Simulation summary

a shorted capacitor of polar (Pca21) Hf0.5Zr0.5O2 (001) between Mo(110) electrodes, 8 cation planes thick, ordered alloy, bcc Mo strained to fit the film, abrupt single-domain model, polarization counted from cubic fluorite, polarized from bottom to top, with one added O atom between cation planes 3 and 4 from the bottom, one per 79 Å², neutral cell by LDA on r2SCAN+rVV10 geometries (remark: not checked against measurements) → formation energy of the added O (relative to O2 at 0 K, uncorrected) 0.90 eV
zinc-blende gallium arsenide, Be–Li defect pair (Be_Ga–Li_i), charge 0, C3v symmetry, local vibrational mode: the highest of 4 by PBEsol at r2SCAN's lattice (remark: may depend on the cell's size and k-points) → harmonic wavenumber 566 cm-1
the aqueous cleavage of the Si-N bond of Si(NHSiH3)2(OH)-NHSiH3 (a cluster model of silicon nitride) by F⁻ with NH4⁺, 3 further explicit waters, etchant at 1 mol/L, its parts already together, associative path by ωB97M-V/SMD//B3LYP-D4 (remark: this method missed its lab check) → Gibbs energy of the first transition state relative to the separated reactants (Si-F forms, 25 °C) 43.9 kJ/mol, Gibbs energy of the first intermediate relative to the separated reactants (adduct, 25 °C) 30.1 kJ/mol, Gibbs energy of the second transition state relative to the separated reactants (H transfer, 25 °C) 44.5 kJ/mol, Gibbs energy of the second intermediate relative to the separated reactants (adduct, 25 °C) 21.1 kJ/mol, Gibbs energy of the third transition state relative to the separated reactants (Si-N breaks, 25 °C) 23.7 kJ/mol
bare Si0.5Ge0.5(100) in the p(2×2) buckled-dimer reconstruction, C atom (bonded to 3 H and Si; one of 3 alike) of intact adsorbed SiHMe3, coverage 0.82 per nm² by r2SCAN+rVV10 (remark: one random arrangement of the alloy) → bond length C-H 1.09 Å, bond length C-Si 1.85 Å, height above the adsorbate-free surface's top heavy atom 2.3 Å
the transition state in the aqueous cleavage of the W-O bond of WO2(OH)-OWO2OH (a cluster model of WO3) by acid hydrolysis with H3O⁺, 3 further explicit waters, etchant at 1 mol/L, hydrolysis; at this point: W-O breaks by ωB97M-V/SMD//B3LYP-D4 → intrinsic atomic orbital charge on the leaving O -0.68 e
rutile TiO2 with 1 Zn for Ti and 1 W for Ti in 16 formula units, lowest arrangement found, stress-free, space group Fmm2, the ideal rutile cell's axes a ≤ b by DFT-LDA (remark: not checked against measurements) → lattice constant a 4.566 Å, lattice constant b 4.566 Å, lattice constant c 2.928 Å, volume per formula unit 30.51 Å³, largest deviation of a cell angle from 90° 0.3 degrees
theta-alumina, F–Hf defect pair (F_O–Hf_Al), in its lowest form at each charge by r2SCAN meta-GGA (remark: not checked against measurements) → transition level above valence band (-1/-2) 5.28 eV, pressure coefficient of the transition level's height above the valence band (-1/-2) 14 meV/GPa, pressure coefficient of the transition level's depth below the conduction band (-1/-2) 31 meV/GPa
N-terminated ε-TaN(10-11) with one Ta atom 0.9 Å below the surface replaced by Ni by rev-vdW-DF2 (remark: a host atom moved far off its site) → height of Ni above the clean surface's top atoms -1.33 Å, displacement of Ni from the lattice site 0.50 Å, distance from Ni to the nearest N 1.94 Å, distance from Ni to the nearest Ta 2.56 Å, Bader charge of Ni 0.08 e, largest displacement of a host atom 1.23 Å